one Sn atom on free-standing single-layer 1T-PtSe$_{2}$ with one Pt atom removed was studied in rev-vdW-DF2 on r2SCAN+rVV10 geometries (remark: not checked against measurements; may not be converged; the atom pulls one of the sheet's from its place; a trap on the path costs more to leave; from below, a trap on the path costs more to leave; assumes that the spin changes freely; leaving the opening costs more), where its barrier to pass through the sheet from where it lands (from above) equals 1.06 eV and its barrier to pass through the sheet from where it lands (from below) equals 1.14 eV.
one O atom on free-standing graphene with a Stone-Wales defect was studied in rev-vdW-DF2 on r2SCAN+rVV10 geometries (remark: r2SCAN+rVV10 missed the one such barrier measured; bonds of the sheet break open; only between two bound sites, not for getting free; partly strain, at r2SCAN+rVV10's lattice constant), where its barrier to pass through the sheet from where it lands equals 2.26 eV.
Within RPBE-D3(0) on r2SCAN+rVV10 geometries, free-standing graphene with a divacancy and a single Br atom (remark: r2SCAN+rVV10 missed the one such barrier measured; bonds of the sheet break open; the atom probably desorbs more easily than it passes; partly strain, at r2SCAN+rVV10's lattice constant) is found to have a barrier to pass through the sheet from where it lands of 2.71 eV.
Within RPBE on r2SCAN+rVV10 geometries, one Mn atom on free-standing graphene with a six-atom hole (one ring) whose 6 rim atoms each carry one H (remark: not checked against measurements; the highest hop lies on one face, not in the crossing) is found to have a barrier to pass through the sheet from where it lands of 1.41 eV.
one Ca atom on free-standing monolayer 1T-TiS2 with one S vacancy in the upper face was studied in rev-vdW-DF2 on r2SCAN+rVV10 geometries (remark: not checked against measurements), where its barrier to pass through the sheet from where it lands (from above) equals 2.01 eV and its barrier to pass through the sheet from where it lands (from below) equals 2.49 eV.
Within HSE06+rVV10 on r2SCAN+rVV10 geometries, a single Na atom on free-standing graphene with a V_C monovacancy, 4% biaxial tensile strain (remark: not checked against measurements) is found to have a barrier to pass through the sheet from where it lands of 3.93 eV.
one Zn atom on free-standing single-layer 1T-PtSe$_{2}$ with one Pt atom removed was studied in rev-vdW-DF2 on r2SCAN+rVV10 geometries (remark: not checked against measurements; may not be converged; a trap on the path costs more to leave; from below, a trap on the path costs more to leave; the highest hop lies on one face, not in the crossing; leaving the opening costs more), where its barrier to pass through the sheet from where it lands (from above) equals 0.04 eV and its barrier to pass through the sheet from where it lands (from below) equals 1.37 eV.
one Fe atom on free-standing graphene with a four-atom hole (one C and its three neighbours) whose 6 rim atoms each carry one H was studied in RPBE on r2SCAN+rVV10 geometries (remark: not checked against measurements; leaving the opening costs more), where its barrier to pass through the sheet from where it lands equals 0.65 eV.
Pb/1H-WSe$_{2}$ free-standing monolayer with a four-Se vacancy cluster made of two adjacent empty columns (one Pb atom) was studied in rev-vdW-DF2 on r2SCAN+rVV10 geometries (remark: not checked against measurements; leaving the opening costs more), where its barrier to pass through the sheet from where it lands equals 2.28 eV.
Within HSE06-D3(BJ) on r2SCAN+rVV10 geometries, one selenium atom on suspended defect-free monolayer 1H-MoS$_{2}$ (remark: r2SCAN+rVV10 missed the one such barrier measured; bonds of the sheet break open; the guest pulls one of the sheet's atoms from its place; the atom probably desorbs more easily than it passes; partly strain, at r2SCAN+rVV10's lattice constant) is found to have a barrier to pass through the sheet from where it lands of 6.87 eV.
Within RPBE on r2SCAN+rVV10 geometries, lone Pt adatom on a suspended 1H-MoS$_{2}$ sheet, one layer thick, strained 4% in biaxial tension, with two nearest S vacancies on opposite surfaces (remark: not checked against measurements; may not be converged; leaving the opening costs more) is found to have a barrier to pass through the sheet from where it lands of 0.73 eV.
one yttrium atom on an unsupported 1T-phase TiS$_{2}$ monolayer with one sulfur vacancy on the upper side was studied in HSE06+rVV10 on r2SCAN+rVV10 geometries (remark: not checked against measurements), where its barrier to pass through the sheet from where it lands (from above) equals 1.48 eV and its barrier to pass through the sheet from where it lands (from below) equals 1.85 eV.
Within HSE06-D3(BJ) on r2SCAN+rVV10 geometries, a single P atom on free-standing monolayer 1H-MoS$_{2}$ with two S vacancies, one per face, as close together as possible (remark: r2SCAN+rVV10 missed the one such barrier measured; bonds of the sheet break open; only between two bound sites, not for getting free; leaving the opening costs more; partly strain, at r2SCAN+rVV10's lattice constant) is found to have a barrier to pass through the sheet from where it lands of 1.93 eV.
one Sc atom on free-standing graphene with a 555-777 divacancy was studied in rev-vdW-DF2 on r2SCAN+rVV10 geometries (remark: not checked against measurements), where its barrier to pass through the sheet from where it lands equals 5.02 eV.
single Zr atom on suspended single-layer InSe with one V_Se in the top face was studied in RPBE on r2SCAN+rVV10 geometries (remark: not checked against measurements; from below, a trap on the path costs more to leave; leaving the opening costs more), where its barrier to pass through the sheet from where it lands (from above) equals 0.76 eV and its barrier to pass through the sheet from where it lands (from below) equals 0.92 eV.
one Sr atom on free-standing monolayer 1H-MoS2 with O in place of one S of the upper face was studied in HSE06+rVV10 on r2SCAN+rVV10 geometries (remark: not checked against measurements; assumes that the spin changes freely), where its barrier to pass through the sheet from where it lands (from above) equals 7.56 eV and its barrier to pass through the sheet from where it lands (from below) equals 6.57 eV.